Ni2InSn2 [Pmmn], (100) surface, 8.8 Å film by TM => WF 4.4 eV